First-principles data

β-Si3N4, O_i-Ge_Si pair, charge 0 | DFT-r2SCAN | Bader charge of N (one atom 1.1 Å from the defect's centre): -1.40 e | Bader charge of N (one atom 2.0 Å from the defect's centre): -2.10 e | Bader charge of Si (one atom 2.3 Å from the defect's centre): 3.13 e | Bader charge of N (one atom 2.4 Å from the defect's centre): -2.09 e | Bader charge of Si (one atom 2.5 Å from the defect's centre): 3.11 e | Bader charge of Si (one atom 2.7 Å from the defect's centre): 3.12 e